Q: What does HSE06 give for a (010)-oriented surface of orthorhombic Ga₅Rh₆Sc (space group Cmmm) (slab thickness = 12.8 Å) (remark: doubtful: it includes the strain energy of another functional's geometry)?
A: The surface energy is 1.59 J/m².